DFT results

[EAM (force field)] PtPb4 (#125), under biaxial strain of -2.25% in the (100) plane, other dimensions fixed: elastic strain energy = 8.270 meV per atom, mean in-plane normal stress in the tension-positive convention = -2.178 GPa
[PET-OMat-S+D3(BJ) (machine-learned potential)] CaCdZn2O4 (Amm2), -1.5% biaxial strain in the (010) plane: elastic strain energy = 3.641 meV per atom, mean in-plane normal stress in the tension-positive convention = -2.545 GPa
[rigid-ion Morse (force field)] rutile SnO2 (P42/mnm), +3% uniaxial strain along [001], other dimensions held: elastic strain energy = 13.41 meV per atom, σ_uniaxial (tensile > 0) = 11.61 GPa
[SevenNet-0 (machine-learned potential)] Sr2FeTaO6 (P4/mmm), +1.6% uniaxial strain along [100], other dimensions held: elastic strain energy = 3.108 meV per atom, σ_uniaxial (tensile > 0) = 4.646 GPa
[LDA] MoSeTe, freestanding sheet, ε_biax = +2.4% in plane: elastic strain energy = 13.79 meV per atom, average in-plane stress σ2D (+ tensile, − compressive) = 2.859 N/m
[GFN1-xTB (tight binding)] W2Mo2S3Se5 (#156), (0001)-plane biaxial strain: +0.8%: elastic strain energy = 1.361 meV per atom, mean in-plane normal stress in the tension-positive convention = 1.463 GPa
[PBE] Cu2InGaSe4 (I-4), -1.5% biaxial strain in the (100) plane: elastic strain energy = 2.080 meV per atom, mean in-plane normal stress in the tension-positive convention = -0.930 GPa
[PBE+D3] otavite (CdCO3), (10-10)-plane biaxial strain: -3.6%: elastic strain energy = 12.31 meV per atom, mean in-plane normal stress in the tension-positive convention = -4.729 GPa
[MEAM (force field)] MnFe2Ni3 (#51), uniaxial strain ∥ [001]: +0.75%: elastic strain energy = 0.378 meV per atom, σ_uniaxial (tensile > 0) = 1.400 GPa
[MACE-MPA-0 (machine-learned potential)] GaAlAsBi (I212121), +2% biaxial strain in the (001) plane: elastic strain energy = 4.301 meV per atom, mean in-plane normal stress in the tension-positive convention = 1.187 GPa
[SevenNet-l3i5 (machine-learned potential)] VAu4 (#87), (110)-plane biaxial strain: -2.4%: elastic strain energy = 5.716 meV per atom, mean in-plane normal stress in the tension-positive convention = -2.127 GPa
[PET-OMat-S (machine-learned potential)] spinel CdCr2S4 (#227), under biaxial strain of +2.25% in the (001) plane, other dimensions fixed: elastic strain energy = 9.940 meV per atom, mean in-plane normal stress in the tension-positive convention = 3.518 GPa
[PET-OMat-S (machine-learned potential)] MnFe (#123), (100)-plane biaxial strain: -4.5%: elastic strain energy = 46.20 meV per atom, mean in-plane normal stress in the tension-positive convention = -15.66 GPa
[PET-OMat-S (machine-learned potential)] MnFeNi6 (#123), uniaxial strain ∥ [001]: -0.8%: elastic strain energy = 0.345 meV per atom, σ_uniaxial (tensile > 0) = -1.183 GPa
[PBE] W3MoO12 (#38), uniaxial strain ∥ [010]: +2.4%: elastic strain energy = 5.168 meV per atom, σ_uniaxial (tensile > 0) = 4.968 GPa
[PBE] In2AlGaMg2O8 (#6), uniaxial strain ∥ [001]: +1%: elastic strain energy = 0.574 meV per atom, σ_uniaxial (tensile > 0) = 1.714 GPa
[optB88-vdW] InGaS2 (P-6m2), +3% biaxial strain in the (0001) plane: elastic strain energy = 13.20 meV per atom, mean in-plane normal stress in the tension-positive convention = 2.644 GPa
[MACE-MPA-0 (machine-learned potential)] TlGaTe2 (I4/mcm), -1.5% uniaxial strain along [001]: elastic strain energy = 1.432 meV per atom, σ_uniaxial (tensile > 0) = -0.931 GPa
[PET-OMat-S (machine-learned potential)] MnP-type PtSi, under biaxial strain of -4.5% in the (001) plane, other dimensions fixed: elastic strain energy = 88.48 meV per atom, mean in-plane normal stress in the tension-positive convention = -22.85 GPa
[PET-MAD-S 1.6+D3(BJ) (machine-learned potential)] ScTaCl8 (#3), +2.25% shear, axes [010] and [100]: elastic strain energy = 0.490 meV per atom, shear stress τ = 0.266 GPa
[PBEsol] GaAl3N4 (#115), (110)-plane biaxial strain: -3.6%: elastic strain energy = 26.14 meV per atom, mean in-plane normal stress in the tension-positive convention = -11.37 GPa
[CHGNet 0.3.0 (machine-learned potential)] zinc-blende AlAs (F-43m), -1% biaxial strain in the (001) plane: elastic strain energy = 0.299 meV per atom, mean in-plane normal stress in the tension-positive convention = -0.210 GPa
[MACE-MPA-0 (machine-learned potential)] TiRuIr2O8 (#47), under biaxial strain of +2% in the (001) plane, other dimensions fixed: elastic strain energy = 15.17 meV per atom, mean in-plane normal stress in the tension-positive convention = 10.51 GPa
[PBEsol] Y2ScGaAlN5 (Cm), -0.75% uniaxial strain along [100]: elastic strain energy = 0.593 meV per atom, σ_uniaxial (tensile > 0) = -1.987 GPa